[r2SCAN meta-GGA] Mn₅Ga₂B₂ (Cmce): shear elastic modulus = 78 GPa, Young modulus = 193 GPa
[r2SCAN meta-GGA] Ba₄CuNiTi₂O₁₂ (Cm): ρ = 6.12 g/cc, formation energy with respect to competing phases = 46 meV/atom, cohesive energy = 5.56 eV atom⁻¹